crystal & space group & case & method & remark & result \\
\hline
Fe$_{8}$Nb$_{3}$Y & P3m1, #156 & $\mathrm{V_{Fe}}^{0}$ center (next to 6 Fe, 3 Nb and 3 Y), calculated in a cell of 36 atoms & r²SCAN & - & density of states N(E) averaged over approximately E$_{F}$ ± 0.4 eV 0.852 states/eV per atom; spin polarisation in the vicinity of the Fermi level 10.04 %; total magnetic moment per cell 45.81 μB; largest local magnetic moment (spin contribution) 2.661 μB \\
La$_{3}$CaSe$_{4}$ & Cmmm, #65 & $\mathrm{P_{Se}}$ center (next to 2 Ca and 4 La), 1-in-16 replacement & r²SCAN & - & a-axis lattice constant 8.610 Å; unit-cell edge length b 12.12 Å; c lattice constant 4.277 Å; average distance from the dopant site to its 6 nearest neighbors 2.937 Å; atomic volume change ΔΩ/Ω$_{0}$ -0.044 % \\
orthorhombic Al$_{6}$Mn & - & $\mathrm{As_{Mn}}$ center, 1-in-4 replacement & r²SCAN & - & substitutional energy 2.39 eV \\
Al$_{3}$PtRhRu(010) surface & Amm2, #38 & 4.2 Å slab & HSEsol & doubtful: it includes the strain energy of another functional's geometry & surface energy γ 2.50 J/m2 \\
Co$_{2}$NbTa(010) surface & P2$_{1}$/m, #11 & 3.9 Å slab & GGA-PBEsol & - & surface energy γ 2.73 J/m2 \\
Cu$_{3}$NiPt$_{2}$(110) surface & C2/m, #12 & 10.1 Å slab & r²SCAN & - & mean nearest-neighbour distance 2.488 Å; z$_{max}$ − z$_{min}$ of the slab's atomic positions 9.073 Å; minimum interatomic distance 2.397 Å \\
BaAg5Zn2 & Immm & (010) surface, 11.4 Å film & GGA-PBEsol & - & workfunction 3.70 eV \\
La$_{2}$GeS$_{5}$(100) surface & Pbam, #55 & 3.9 Å slab & r²SCAN & - & ionization potential 6.16 eV \\
SnPd$_{4}$Ba$_{2}$Sb$_{3}$ & C222, #21 & $\mathrm{Ni_{Pd}}$ center (site 2 of 3), 1-in-12 replacement & BEEF-vdW & doubtful: it includes the strain energy of another functional's geometry & substitutional energy 0.64 eV \\
Hg$_{5}$CdSTe$_{5}$ & Cm, #8 & $\mathrm{Zn_{Hg}}$ center (site 5 of 5), 1-in-15 replacement & HSE & - & theoretical energy gap between occupied and unoccupied states 0.154 eV \\
MoRh2Co & I4/mmm & (100) surface, 5.6 Å film & DFT-LDA & - & workfunction 4.72 eV \\
AgNiTe2 & R-3m & neutral O interstitial, 28-atom cell, from the pure elements & OFR2 & doubtful: it includes the strain energy of another functional's geometry & ΔE$_{f}$ -0.95 eV \\
Zr2GaC & P63/mmc & (10-10) surface, 14.3 Å film & GGA-PBEsol & - & surface energy γ 2.42 J/m2 \\
SrHfO3 & Pnma & Mn substituting for Hf, 1 in 8 & MS0 & doubtful: it includes the strain energy of another functional's geometry & substitutional energy 5.14 eV \\
ScLiNaSbS$_{4}$ & P2/m, #10 & - & BLYP & doubtful & hole effective mass (harmonic mean over directions) 0.369 mₑ \\
PtTi$_{6}$Te$_{2}$(10$\bar{1}$0) surface & P$\bar{6}$2m, #189 & 18.7 Å slab & r²SCAN+SOC & - & workfunction 3.77 eV \\
MnHf$_{6}$As$_{2}$ & P$\bar{6}$2m, #189 & $\mathrm{Si_{As}}$ center, 1-in-6 replacement & r²SCAN & - & a-axis lattice constant 7.361 Å; c lattice constant 3.650 Å; average distance from the dopant site to its 9 nearest neighbors 2.837 Å; atomic volume change ΔΩ/Ω$_{0}$ 0.015 % \\
In$_{6}$P$_{3}$As$_{2}$Sb & Pm, #6 & $\mathrm{As_{i}}^{0}$ center, 24-atom cell, μ$_{i}$ = μ$_{i}$(pure element) & GGA-PBEsol & - & ΔE$_{f}$ 1.92 eV \\
AlCr$_{6}$P & Pm$\bar{3}$, #200 & $\mathrm{Fe_{Cr}}$ center, 1-in-24 replacement & r²SCAN & - & substitutional energy 0.75 eV \\
B$_{2}$CV$_{6}$ & R$\bar{3}$, #148 & - & HSE & - & theoretical energy band gap 0.00 eV \\
Al$_{4}$CuAgNi$_{2}$ & Pmm2, #25 & - & r²SCAN & - & a-axis lattice constant 3.785 Å; unit-cell edge length b 3.796 Å; c lattice constant 7.465 Å; ρ$_{calc}$ 6.143 g/cm^3; mean nearest-neighbour distance 2.498 Å; average distance from Ni to its 12 nearest neighbors 2.618 Å \\
GaCrMn & Fmm2, #42 & - & DFT-LDA & doubtful: it includes the strain energy of another functional's geometry & energy relative to the composition-weighted average of Mn$_{2}$Ga and Cr$_{2}$Ga in their I4/mmm forms -25.30 meV per atom \\
TaSn2S2Se4 & P3m1 & neutral Se vacancy (site 2 of 4), 36-atom cell & HISS & - & density of states N(E) averaged over approximately E$_{F}$ ± 0.4 eV 0.192 states/eV per atom \\
Cu$_{2}$Y$_{2}$Mg & P4/mbm, #127 & - & DFT-LDA & - & density of states N(E) averaged over approximately E$_{F}$ ± 0.4 eV 0.865 states/eV per atom \\